formula & space group & case & theory & result \\
\hline
Ti3C2 & R3m & (0001)-plane biaxial strain: +3%, cell clamped out of plane & optB86b-vdW & DOS near E_F (about ±0.2 eV) 0.470 states/eV per atom \\
PdAuPb4 & I422 & - & r²SCAN & DOS near E_F (about ±0.2 eV) 0.424 states/eV per atom \\
ZrTiSiGe & Pm & - & GGA-PBE & DOS near E_F (about ±0.2 eV) 0.537 states/eV per atom \\
Hf3ZrN4 & C2/m & under uniaxial strain of +2% in the [001] direction & GGA-PBEsol & DOS near E_F (about ±0.2 eV) 0.303 states/eV per atom; ΔE vs. the undeformed cell 5.015 meV per atom; applied uniaxial stress (σ > 0 for tension) 7.030 GPa \\
Ni3Zn & Pm-3m & - & optB88-vdW & DOS near E_F (about ±0.2 eV) 1.027 states/eV per atom; average Fermi velocity 2.491 10⁵ m/s; spin polarisation in the vicinity of the Fermi level -41.28 %; largest local magnetic moment (spin contribution) 0.428 μB \\
Cd5S2Se3 & C2/m & +2.25% shear strain between [100] and [010] & GGA-PBEsol & DOS near E_F (about ±0.2 eV) 0.133 states/eV per atom; ΔE vs. the undeformed cell 1.366 meV per atom; shear stress 0.899 GPa \\
La2CoTiO6 & P4/mmm & - & RPBE & DOS near E_F (about ±0.2 eV) 0.133 states/eV per atom; spin polarisation in the vicinity of the Fermi level 27.48 % \\
FeLi3 & Pm-3m & - & GGA-PBE & DOS near E_F (about ±0.2 eV) 1.320 states/eV per atom; average Fermi velocity 1.901 10⁵ m/s; spin polarisation in the vicinity of the Fermi level -70.11 %; largest local magnetic moment (spin contribution) 2.903 μB \\